DFT results

Al2In4NSb2As3 (space group Pm, #6)
functional: hybrid DFT (HSE06)
ΔE_mix vs. Pm In4Al2NSb5 and Pm In4Al2NAs5: 20.06 meV/atom